At the MEAM (force field) level, tetragonal intermetallic Ni3Cu (space group I4/mmm) (+3% [110] uniaxial strain) shows a volume of 11.3 Å³/atom.
According to Tersoff (force field), trigonal SiGe7 (space group P3m1) (uniaxial strain ∥ [0001]: -4.5%, transverse dimensions constant) (remark: without LO-TO splitting) has a highest zone-center phonon frequency of 458 cm-1.
At the WC level, cubic WO3 (tungsten oxide) (space group Pm-3m) (remark: without LO-TO splitting) shows a highest zone-center phonon frequency of 601 cm-1.
At the PBEsol level, half-Heusler MnNiSb shows a formation energy of -0.16 eV/atom.
At the MACE-MPA-0 (machine-learned potential) level, N-phase NbNaO3 shows an energy relative to the Pm-3m structure of -30.69 meV/atom.
At the MACE-MPA-0 (machine-learned potential) level, orthorhombic HfZrMo2N4 (hafnium zirconium molybdenum nitride) (space group Pmm2) (remark: doubtful: it relaxed to a cell whose proportions differ from the given one's by over 8%) shows a volume of 11.1 Å³/atom.
At the PBEsol level, rhombohedral Zn2SeTe (space group R3m) (+2% [0001] uniaxial strain) shows a lowest optical phonon at the zone centre (negative if imaginary) of 47.43 cm⁻¹.
According to HSE06, a freestanding sheet of PtS2 (platinum sulfide) (in-plane ε_xx = ε_yy = +4%) has an ionization energy of 6.87 eV.
According to r2SCAN, orthorhombic intermetallic Ta2IrCo5 (space group Amm2) (-3.6% (010) biaxial strain) has a calculated band gap of 0.00 eV.
According to vdW-DF2, monoclinic TiIr3O8 (titanium iridium oxide) (space group P2/m) (+2% [001] uniaxial strain) has a volume of 11.6 Å³/atom.
At the PET-OMat-S (machine-learned potential) level, orthorhombic intermetallic MnFeIrNi5 (space group Pmm2) (remark: without LO-TO splitting) shows a highest zone-center phonon frequency of 267 cm-1.
According to HSE06, TaMo3S5Se3 (space group P3m1) (+2% biaxial strain in the (0001) plane) (remark: doubtful) has a largest spin moment on one atom of 0.025 μB.